Simulation summary

Within DFT (PBEsol), TiMnIrRu [P4_2/mmc] is found to have a softest optical mode frequency at q = 0 (negative if unstable) of 114.3 cm-1.

CuV2Se4 [C2/m] was studied in PET-OMat-S (machine-learned potential), where its softest optical mode frequency at q = 0 (negative if unstable) equals 70.34 cm-1.

K2Li2MoO4 [C2/m] was studied in DFT (PBEsol), where its softest optical mode frequency at q = 0 (negative if unstable) equals 109.2 cm-1.

Li2ThBi2 [P-3m1] was studied in PET-OMat-S (machine-learned potential), where its softest optical mode frequency at q = 0 (negative if unstable) equals 67.69 cm-1.

Within GAM, AgBiS2 [P4mm] is found to have a softest optical mode frequency at q = 0 (negative if unstable) of -68.68 cm-1.

ScNiO3 [R3c] was studied in DFT (PBEsol), where its softest optical mode frequency at q = 0 (negative if unstable) equals 91.40 cm-1.

Sc3RhNi2Ge3 [Amm2] was studied in SevenNet-l3i5 (machine-learned potential), where its softest optical mode frequency at q = 0 (negative if unstable) equals 75.73 cm-1.

Within rev-vdW-DF2, cinnabar-type HgSe [P3221] is found to have a softest optical mode frequency at q = 0 (negative if unstable) of 28.83 cm-1.

Within SevenNet-0 (machine-learned potential), CsAgCdTe2 [I-4m2] is found to have a softest optical mode frequency at q = 0 (negative if unstable) of 29.54 cm-1.

TiPd2Ag4 [C2/m] was studied in EAM (force field) (remark: doubtful: it relaxed to a cell whose proportions differ from the given one's by over 8%), where its softest optical mode frequency at q = 0 (negative if unstable) equals 83.90 cm-1.

Cd3BeSSe3 [P3m1] was studied in DFT (PBEsol), where its softest optical mode frequency at q = 0 (negative if unstable) equals 25.19 cm-1.

ZrPd2O6 [P-31m] was studied in vdW-DF, where its softest optical mode frequency at q = 0 (negative if unstable) equals 178.3 cm-1.